First-principles data

| crystal | space group | functional | remark | enthalpy of mixing ΔH_mix from the Pmma end members ZrTiO4 and ZrSnO4 [meV/atom] |
|---|---|---|---|---|
| orthorhombic zirconium titanium tin oxide (Zr4TiSn3O16) | Pmm2, No. 25 | HSE06 | doubtful: the cell and its end members may not have kept one structure | 1.629 |
| Zr4Ti3SnO16 | Pmm2 | HSE06 | doubtful: the cell and its end members may not have kept one structure | 3.100 |